According to r²SCAN ΔSCF on r²SCAN+rVV10 geometries, a surface Al atom (bonded to 3 O, and to N of the adsorbate; 0.3 Å above the adsorbate-free surface's top heavy atom) beside the adsorbed product of the step SiMe2(NMe2)2 → SiMe2(NMe2)* + NMe2* on bare α-Al2O3(0001) (coverage 0.73 per nm²) (remark: its lab check passed, but had no case like this; its calibration, in a metal, may not carry over; the product may have lower forms) has an Al 2p3/2 core ionization energy (relative to the vacuum level of the surface with no adsorbate, calibrated using one experimental peak) of 78.20 eV. According to r²SCAN ΔSCF on r²SCAN+rVV10 geometries, a surface Al atom (bonded to 6 Ru and 4 Al, and to Cl of the adsorbate; level with the adsorbate-free surface's top heavy atom) beside reacted BCl3 (split into BCl2 (on Ru) and Cl (on Al and Ru)) on clean RuAl(110) (surface coverage 1.00 nm⁻²) (remark: its lab check passed, but had no case like this; its calibration, in a metal, may not carry over; other products may be lower) has an Al 2p3/2 binding energy (referenced to the Fermi level, calibrated to one measured line) of 72.57 eV. According to PBEsol ΔSCF on r²SCAN+rVV10 geometries, a surface Al atom (bonded to 6 Ni and 2 Al, and to O of the adsorbate; 0.4 Å above the adsorbate-free surface's top heavy atom) beside intact adsorbed SiMe3(OMe) on clean NiAl(110) (surface coverage 1.08 nm⁻²) (remark: its lab check passed, but had no case like this; its calibration, in a metal, may not carry over) has an Al 2p3/2 binding energy (referenced to the Fermi level, calibrated to one measured line) of 72.91 eV. At the r²SCAN ΔSCF on r²SCAN+rVV10 geometries level, a surface Al atom (bonded to 6 Al, and to Cl and Mo of the adsorbate; 0.3 Å above the adsorbate-free surface's top heavy atom) beside the adsorbed product of the step MoOCl4 → MoOCl3* + Cl* on bare Al(111) (coverage 0.91 per nm²) (remark: its lab check passed, but had no case like this; the product may have lower forms) shows an Al 2p3/2 binding energy (referenced to the Fermi level, calibrated to one measured line) of 73.11 eV, an aluminum 2p3/2 core-electron binding energy shift (ΔCEBE) from the same level in the substrate of 0.46 eV, an initial-state contribution to the Al 2p3/2 core-level shift relative to the substrate peak of 0.42 eV and a final-state component of the Al 2p3/2 CLS (referenced to the substrate line) of 0.04 eV.